{"formula": "H-covered AlN(0001) surface", "case": "reaction H* → H(g) (desorption of a radical) at a surface Al atom, 3/4 ML H, 1.00 nm² supercell", "xc": "r²SCAN+rVV10", "length of the Al-H bond before it breaks [Å]": 1.58}